LDA on r²SCAN+rVV10 geometries run on a free-standing (100) film of 6 cation layers cut from polar orthorhombic (Pca21) ZrO2, polar axis c, 1×2 cell, bare, doped with 1 Ce for Zr per 51 Å² cell, dopants in the outermost cation layer (remark: the same calculation in r2SCAN+rVV10 missed its lab check; the doped film is only metastable with the dopants in the middle) finished: segregation energy of Ce from the film's middle, negative if favorable = -0.880 eV per Ce